- (0001) quartz-type germania surface, 5.6 Å thick film: LDA EA 6.1 eV